First-principles data

In6Se5S (space group Cm), 2D form, 2-layer-thick film by PBE+D3 (remark: doubtful) -> CBM depth below vacuum 4.77 eV
Mg2Zn3O5 (space group R3m), neutral Mg-on-Zn antisite (site 1 of 3), 30-atom cell by PBE -> average outward relaxation of the first-neighbor shell around the defect -0.020 angstrom, maximum host-atom displacement 0.037 angstrom
Ga3NPAs (space group Cm), S dopant on an As site (S_As), 25% S doping by TPSS -> density of states within about 0.4 eV of the Fermi energy 0.098 states/eV per atom
Sr2HfSnO6 (space group C2/m) by WC -> calculated largest energy gap near the Fermi level 4.008 eV, calculated HOMO-LUMO gap 4.008 eV
AuCuFe2Bi2 (space group P-4m2) by PBE -> volume 18.8 Å^3/atom
HfZrNbN3 (space group Imm2), (010) surface, 6.8 Å film by r2SCAN -> calculated band-gap energy 0.00 eV
theta-Al2Cu by PET-MAD-S 1.6 (machine-learned potential) -> formation energy -0.16 eV per atom; vs experimental value: formation enthalpy -9.75 kcal/mol, or -0.141 eV/atom (298 K)
Ta3NbP4 (space group C2) by SCAN (remark: doubtful: it includes the strain energy of another functional's geometry) -> NbP–TaP mixing energy (I41md endmembers as reference) -0.723 meV per atom
LaYNb2O8 (space group C2) by PBE -> electron effective mass m* 1.27 m₀
RbAlHf2SO5 (space group Pmmm) by SevenNet-l3i5+D3(BJ) (machine-learned potential) -> B0 131 GPa
Na7LiSe4 (space group P-43m) by r²SCAN+D3(BJ) -> polycrystalline longitudinal sound velocity 4.309 km/s, vt (polycrystal) 2.456 km/s, Debye temperature from elastic constants 280.3 K
InSb (space group P4/nmm), sheet, 4 layers by PBE+D3(BJ) -> cleavage energy 0.87 J/m²
PtAuSn8, (010) film, about 12 Å thick (on the ordered crystal's own axes) by PBE -> lattice parameter along the a axis 6.565 angstrom, unit-cell edge length b 6.636 angstrom, ⟨dNN⟩ 2.816 angstrom, thickness d from the bottommost to the topmost atom 8.701 angstrom
ZnCd3Te2Se2 (space group Fmm2) by PET-MAD-S 1.6 (machine-learned potential) -> formation energy -0.67 eV per atom
SnSSe (space group P3m1) by PET-OMat-S (machine-learned potential) (remark: doubtful: it includes the strain energy of another functional's geometry) -> formation energy -0.33 eV per atom
WMoSe2Te2 (space group P3m1), neutral Se vacancy defect (Vac_Se) (next to 3 Mo), 24-site supercell, all Δμ = 0 relative to the elemental phases by LDA (remark: doubtful: it includes the strain energy of another functional's geometry) -> defect formation energy 3.66 eV